an O vacancy with added N near the interface of amorphous SiO2 on amorphous InGaZnO4 (model 2) (2.3 Å into the amorphous InGaZnO4 from interface 1) was studied in HSE06 (remark: one site in one model; a metastable level; the glass itself may hold the carrier; the defect moves or rebonds away from this site; a nearby site is lower; a lower state of another sort isn't counted; includes a wider rearrangement of the stack; an unsure charge correction; this method missed its lab check), where its +5/+4 CTL referenced to the VBM of amorphous InGaZnO4 equals 2.41 eV.